First-principles data

formula  symmetry  method  remark  formation energy [eV/atom]
trigonal TaWNb2S8  P3m1, no. 156  r2SCAN+D3(BJ)  -  -1.19
cubic ZrRuCoGa  F-43m, no. 216  PET-OMat-S (machine-learned potential)  -  -0.50
tetragonal AuAg8  I4/mmm, no. 139  DFT-r2SCAN  -  -0.03
hexagonal Zr12Al5TlN6  P-62m, no. 189  DFT-r2SCAN  -  -1.21
monoclinic In2ZrSe3  P2_1/m, no. 11  vdW-DF2  doubtful: it includes the strain energy of another functional's geometry  -0.94
cubic RuPtAgAl  F-43m, no. 216  DFT-HSE06  doubtful  -0.11
trigonal Sc6Sn2N  P-3m1, no. 164  r2SCAN+rVV10  doubtful: it includes the strain energy of another functional's geometry  -0.97
C4H6O  C2/c  HSE06+D3(BJ)  -  -0.21